Computed values

Zn2SSe (Ima2) was studied in hybrid DFT (HSE06) (remark: doubtful: it includes the strain energy of another functional's geometry), where its energy relative to the R3m order equals -1.296 meV/atom. Ga2AsSb (Ima2, orthorhombic) was studied in PET-MAD-S 1.6 (machine-learned potential), where its energy relative to the R3m order equals -2.066 meV/atom. lithium gallium selenide (R3m, rhombohedral) (ordered Pm structure with 50% unlike-atom pairs) was studied in PBEsol+D3(BJ) (remark: doubtful: it includes the strain energy of another functional's geometry), where its energy relative to the R3m order equals 0.086 meV/atom. Within DFT (LDA), GaAlN2 (F-43m, cubic) (remark: doubtful: it includes the strain energy of another functional's geometry) is found to have an energy relative to the R3m order of -0.002 meV/atom.